Simulation summary

| Compound | Space group | Case | Functional | Remark | Energy with respect to the ferromagnetically initialized state [meV per Ni atom] |
|---|---|---|---|---|---|
| Ni | Fm-3m | no spin | r²SCAN | doubtful: it includes the strain energy of another functional's geometry | 108.0 |
| Ni2 Pd1 | No. 139 | ISPIN = 1 | WC | doubtful: it includes the strain energy of another functional's geometry | 58.91 |
| calcite-type NiCO₃ | - | ISPIN = 1 | PBEsol | doubtful: it includes the strain energy of another functional's geometry | 610.7 |
| L10 NiPt | - | antiferromagnetic order between adjacent (100) planes | LDA | doubtful: it includes the strain energy of another functional's geometry | -7.85 |
| BaNi2PAs | P4mm | spins alternating (110) planes | TPSS | doubtful: it includes the strain energy of another functional's geometry | 10.92 |